Calculated properties

At the harmonic transition-state theory on rev-vdW-DF2 level, the reaction AlH(CH3)2* → AlH(CH3)* + CH3* on Al-terminated Al3Ti(110) precovered with 3.6 N(CH3)2 per nm² (1.4 nm² cell) (remark: this method missed its lab check on clean surfaces' barriers; the layer rearranges into a higher form than its reference, and a lower one may exist; an adsorbed state may be short-lived; it may split as it lands; the saddle has no imaginary mode on a rigid slab) shows a log10 of the forward rate coefficient in s⁻¹ at 200 °C of 11.6, a log10 of the forward rate coefficient in s⁻¹ at 300 °C of 11.7 and a log10 of the forward rate coefficient in s⁻¹ at 400 °C of 11.7.
At the r²SCAN-D4//ωB97X-D3(BJ) level, the gas-phase abstraction Cu(CH3NC(CH3)NCH3) + OH → Cu(CH3NC(CH3)NCH2) + H2O (Me-amd: N,N'-dimethylacetamidinate) (remark: the same calculation in ωB97M-V missed its lab check on transition metals' reaction enthalpies) shows a ΔH_rxn at 298 K of -189.1 kJ mol⁻¹.
At the ωB97M(2) with measured sublimation enthalpies level, the reaction Pt(CH3)2(CO)2(g) + 1/3 H2(g) → Pt(s) + 1/3 C2H4(g) + 2 CO(g) + 4/3 CH4(g) (remark: the same calculation in ωB97M-V missed its lab check) shows an enthalpy change of the reaction at 298 K of -0.59 eV.
Experiment gives W (Im-3m) a work function of 4.63 eV. At the LDA on rescaled PBEsol geometries level, W(322) surface (space group Im-3m) (off-cut from (211), not reconstructed) (remark: not checked against measurements) shows a WF of 4.45 eV.
According to optB88-vdW//rev-vdW-DF2, the reaction H2O* + Cl* → HCl* + OH* on Mo(321) precovered with 7.2 Cl per nm² (1.11 nm² cell) (remark: not checked against measurements) has a reaction energy E_rxn, non-interacting separate adsorbates of 0.66 eV.
At the PBEsol at r²SCAN's lattice level, the N_O-Ga_Al complex in α-Al2O3 (charge +4, C1 symmetry, local vibrational mode: the highest of 2) (remark: its lab check passed, but had no case like this) shows a ν_harm of 1010 cm^-1.
According to HSE06 ΔSCF, an O atom (bonded to 2 Ga at 1.84 to 1.86 Å and 1 Zn at 2.06 Å; 2.6 Å from the defect's centre; 3.3 Å into the amorphous InGaZnO4 from the interface) at an O vacancy with 2 N in place of 2 O beside it (charge +5; spin moment 1 μB; 4.0 Å into the amorphous InGaZnO4 from the interface) in a stack of a-SiO2 on a-InGaZnO4 (model 2) (remark: atoms' shifts narrowly missed their lab check; one small model of the interface; the mean of any spin-split line; includes a wider rearrangement of the stack; an unsure alignment; atoms move off their sites; the defect has rebonded away from its first site) has an O 1s core-level shift relative to the same atom in the defect-free structure of 1.84 eV.
At the harmonic transition-state theory on rev-vdW-DF2 level, the reaction Ir(hfac)(CO)2* → Ir(hfac)(CO)* + CO* on Ir(100) (hfac: hexafluoroacetylacetonate) (remark: this method missed its lab check on barriers; a bond is so stretched that an adsorbate may be little more than its pieces; the barrier may be too low, as DFT didn't follow the whole path; it probably has a faster way to split) shows a log10 of the reverse rate constant in s⁻¹ at 300 °C, per site at unit coverages of 3.8.
According to rev-vdW-DF2, an ordered monolayer of the thiol C12H10S (R-SH → RS* + ½ H2, R = biphenyl-4-yl) on pristine Al(111) (grafting density 4.84 molecules/nm², 2 per simulation cell) (remark: not checked against measurements; a thicker slab binds a little more weakly) has a reaction energy per molecule relative to the uncoated surface and gas-phase molecules (negative = favorable) of -1.65 eV and an area-normalized reaction energy with respect to the uncoated substrate and the vapor (negative values favorable) of -8.0 eV/nm².
According to HSE06, a Si dangling bond (backed by two Si and one O) with added S near the interface of SiO2 on Si0.75Ge0.25(001) strained to Si (0.8 Å into the Si0.75Ge0.25 from interface 2) (remark: one site in one model; the passivant also bonds to other atoms) has a net spin moment, q = 0 of 1 Bohr magnetons, a nearest-neighbor distance of the S atom, to Si, charge state 0 of 2.143 angstrom, an IAO charge on the sulfur atom (q = 0) of -0.35 e and a Hirshfeld spin moment of the Si atom carrying the most spin, charge state 0 of 0.39 Bohr magnetons.
At the r²SCAN+rVV10 with HSE06 band edges + a polaron self-interaction correction level, the Sc_Zn defect in zinc-blende ZnTe (remark: spin-orbit coupling matters here, and is left out; less sure for a partly filled d or f shell; a charge may not be stable; this method missed its lab check) shows an E(+1/0) - E_VBM of 1.68 eV and an E_CBM - E(+1/0) of 0.64 eV.
At the r²SCAN on r²SCAN+rVV10 geometries level, the reaction Ga-O + NH3 → Ga-NH2 + H-O of one molecule with one Ga-O bond in amorphous InGaZnO4 (at one 2 Å bond picked for a low transition state, with the attacked Ga bonded to 5 O, and the leaving O to 2 Ga and 2 In at angles of 93°, 100° and 121° to the bond) (remark: barely checked against measurements; a learned potential made the glass; other bonds change too; probably about 0.2 eV too low, to judge by coupled cluster on molecules; the search is unsure in glasses with a metal; includes the molecule's move from another atom, where it may react more easily; the attacked bond doesn't fully break) shows a ΔE‡ relative to the molecule's lowest minimum beside the bond of 1.14 eV.
At the r²SCAN level, off-center H on the Al site in Ni2Al3 (space group P-3m1) (Al 2d site) shows a defect relaxation volume (180-site supercell) of -2.6 Å^3 and a Bader charge of the H defect atom of -0.38 e.
According to r²SCAN ΔSCF on r²SCAN+rVV10 geometries, a surface Ru atom (bonded to H and 9 Ru; 1.2 Å below the adsorbate-free surface's top heavy atom; one of 3 alike) beside intact adsorbed Hf(NEt2)4 on (2×2)-O_hcp/Ru(0001) at θ_O = 0.25 (at a coverage of 0.57/nm²) (remark: its lab check passed, but had no case like this) has a Ru 3d5/2 core-level binding energy relative to EF (calibrated against one experimental peak) of 279.58 eV, a ΔBE(Ru 3d5/2) vs. the substrate peak of -0.42 eV, an initial-state contribution to the substrate-referenced ruthenium 3d5/2 binding-energy shift of -0.40 eV and a core-hole screening contribution to the Ru 3d5/2 BE shift relative to the substrate signal of -0.02 eV.
According to r²SCAN+rVV10, the band of the O-H stretch of hydrogen-bonded OH bonded to Si (the lower in wavenumber of 2 such; one mode per cell) at the reacting site after the step O-H* + HfCl4 → O-HfCl3* + HCl on (10-10) surface of α-quartz SiO2 bearing 7.6 vicinal silanols per nm² (slab model with a cell area of 1.3 nm²) (remark: such values missed their lab check in r2SCAN+rVV10; the product may have lower forms) has a ν̃_harm of 3477 cm^-1 and a ν̃_harm with H replaced by ²H of 2533 cm^-1.
According to HSE06 (partly with r²SCAN force constants) + T-matrix and Boltzmann transport, the F_C defect in zinc-blende SiC (defect charge +2, spin moment 1 μB, 1×10²⁰ defects per cm³, 300 K, BTE-RTA, phonon-electron scattering not included) (remark: the same calculation in r2SCAN missed its lab check on dopants that give free carriers; the defect's scattering is probably a little low; leaves out scattering by the defect's spin or reorientation; may not be converged in the phonon mesh; from a small supercell, whose images affect the defect strongly; rough, as an atom is too loosely held to be harmonic) has a ν at 50% cumulative κL of 4.5 THz and a cutoff phonon mean free path for 50% accumulation of κ_lat of 250 nm.
According to RPBE on r²SCAN geometries, one impact of a neutral 50 eV Ar atom on p(2×2)-reconstructed clean Ge(100) with buckled dimers (θi = 0°, b = 0.78 Å from Ge at −3.0 Å and 1.28 Å from Ge at −4.4 Å relative to the top, T_slab = 0 K) (remark: not checked against measurements; not converged with the k-mesh; one trajectory, not a mean) has a ΔE from the pre-impact slab and free projectile to the relaxed slab and everything that left it, at rest of 8.89 eV.
According to PBEsol (partly with r²SCAN force constants) + T-matrix, the Sb_Zn defect in zinc-blende ZnSe (charge state +1) (remark: not checked against measurements; the defect's scattering is probably a little low; a charged defect's resonance can depend on the cell's size; from a small supercell, whose images affect the defect strongly) has a lowest resonance frequency in phonon scattering from the phase shifts, including broad resonances of 1.1 THz.
At the ωB97X-D3(BJ) level, an intermediate of the gas-phase ligand exchange Rh(hfac)(CO)2 + Si2H6 → RhH(CO)2 + CF3C(O)CHC(CF3)OSiH2SiH3 (singlet, whose only reacting bonds are the old Rh-O and the new Rh-H; hfac: hexafluoroacetylacetonate) shows a d(Rh–O) for the bond broken by the reaction of 2.16 angstrom, a Mayer bond order of the Rh–O bond broken in the reaction of 0.64, a d(Si–H) for the bond broken by the reaction of 2.64 angstrom, a Mayer bond order of the Si–H bond broken in the reaction of 0.03, a Rh–H separation for the bond created by the reaction of 1.54 angstrom and a Rh-H Mayer bond order (bond formed by the reaction) of 0.90.
According to r²SCAN-D4/SMD//B3LYP-D4, H3PO4 attack on a Ge(OH)3-OSiH3 cluster representing oxidized SiGe with Ge–O bond rupture in aqueous medium (microsolvated by 2 extra waters, 1 mol/L etchant, associative route) (remark: this method missed its lab check; the change with temperature is unreliable) has a log10 of the reaction rate per bond in 1/s from the Eyring equation at 80 °C with 1 M etchant of 5.9 and a log10 of the reaction rate per bond in 1/s from the Eyring equation at 160 °C with 1 M etchant of 5.2.
According to DD-r²SCAN, the Au_C defect in diamond (C) (net spin moment: 1 μB for charge +2, 2 μB for charge +1) (remark: the spin is unsure; such barriers missed their lab check, and real ones can be far lower) has a Marcus hole-capture barrier, q = +1 of 0.32 eV.
At the PBEsol ΔSCF on r²SCAN+rVV10 geometries level, a surface Ti atom (bonded to 8 Si, and to Br of the adsorbate; 0.1 Å above the adsorbate-free surface's top heavy atom; one of 2 alike) beside reacted Br2 (split into 2 × Br (on Ti)) on bare C54-phase TiSi2(001) (at a coverage of 0.64/nm²) (remark: its lab check passed, but had no case like this; the thin slab distorts; the surface is metastable, as it has a lower form; other products may be lower) shows a ΔBE(Ti 2p3/2) vs. the substrate peak of 0.82 eV.
At the r²SCAN-D4/SMD//B3LYP-D4 level, the Ge–N bond-breaking step in wet etching of surface-oxidized germanium nitride by aqueous HF with H3O⁺ (GeF3-NHGe(OH)3 cluster) (with 3 extra water molecules treated explicitly, 1 mol L⁻¹ preassembled etchant, via an associative pathway) (remark: this method missed its lab check) shows a ΔG(separated reactants → product complex) at 25 °C of -74.1 kJ mol⁻¹.
At the HSE06 on r²SCAN geometries level, germanium-doped AlSb (F-43m) with a dopant concentration of 5.4×10²⁰ atoms/cm³ (3.12% of the aluminum replaced) (periodically arranged neutral impurities, cell dimensions from r2SCAN+rVV10 for the undoped crystal, no spin-orbit interaction) (remark: not checked against measurements) shows a spin magnetic moment per dopant atom of 1 Bohr magnetons, an atom-resolved magnetic moment M(Ge) of 0.13 Bohr magnetons and a magnetic moment on the ligands of Ge of 0.35 Bohr magnetons.